YAgS2, (001) thin film, about 12 Å thick (on the ordered crystal's own axes), with Te for the outermost S by HISS -> ionization energy 6.38 eV
Co2PtSi2, (100) thin film, about 13 Å thick (on the ordered crystal's own axes), with Ir for the outermost Co by DFT-HSE06 -> density of states within about 0.2 eV of the Fermi level 0.440 states/eV per atom
MnGaGe [P4/nmm], Cu substituting for Ge, 1 in 8 by DFT-HSE06 -> density of states within about 0.4 eV of the Fermi level 0.315 states/eV per atom, spin polarisation near the Fermi level -26.71 %, largest spin moment on one atom 3.532 μB
ordered W0.75Mo0.25STe [Cm] by r²SCAN+rVV10 -> mean spacing of the layers 7.002 Å
ScSeCl [Pmmn], ultrathin sheet, 2 layers by r²SCAN+D3(BJ) -> mean electron effective mass 3.42 m_e
ordered OsSi0.5Ge0.5 [P21] by DFT-HSE06 -> density 14.27 g/cm³, mean distance to the nearest neighbour 2.397 Å, lattice constant a 4.808 Å, lattice constant b 4.820 Å, lattice constant c 4.831 Å, β of the conventional cell 91.13 °
Nb2RhAl3 [P63/mmc], neutral antisite Rh on the Al sublattice, 36-atom cell by r²SCAN+SOC -> density of states within about 0.4 eV of the Fermi level 0.619 states/eV per atom
Ta2W3(0001) surface [R-3m], 13.9 Å film by r²SCAN+SOC -> work function 4.01 eV
Ba2BiTaO6 [R-3], C substituting for O, 1 in 18 by DFT-HSE06 (remark: doubtful) -> largest spin moment on one atom 1.285 μB
URuSn [P31m], neutral Sn-site vacancy, 27-atom cell, from the pure elements by PET-OMat-S (machine-learned potential) -> formation energy 1.25 eV
MgAg4Al2 [R-3m] by EAM (force field) (remark: doubtful: it relaxed to a cell whose proportions differ from the given one's by over 8%) -> volume 18.3 Å³/atom
K3Ag3Os3I2Cl16 [P1], middle pair by DFT-HSE06 -> calculated widest gap near the Fermi level 1.407 eV, calculated gap between filled and empty levels 1.209 eV, net spin moment of the cell 6 μB, largest spin moment on one atom 1.351 μB